We ran r²SCAN on substitutional Br on the Se site in rock-salt PbSe (1-in-16 replacement) and found that its lattice constant a is 6.197 Å, its mean distance from the doped site to its 6 nearest neighbours is 3.228 Å and its change in volume per atom is 0.940 %.
We ran r²SCAN on Pb3Hf2TiO9 (P3m1, no. 156) and found that its lattice constant a is 5.745 Å and its lattice constant c is 7.131 Å.
We ran HSE06 on Al2BP3 (Imm2, no. 44) and found that its lattice constant a is 3.596 Å, its lattice constant b is 10.95 Å, its lattice constant c is 5.252 Å, its density is 2.532 g/cm³, its mean distance to the nearest neighbour is 2.118 Å and its shortest distance between two atoms is 1.982 Å.
When Au substituting for Cu (next to 8 Al, 4 Cu and 2 Ni) in PtNi2Cu3Al6 (Fmm2) (1 in 6) is calculated with PBEsol, the lattice constant a is 5.931 Å, the lattice constant b is 5.959 Å, the lattice constant c is 17.65 Å, the mean distance from the doped site to its 14 nearest neighbours is 2.783 Å and the change in volume per atom is 2.005 %.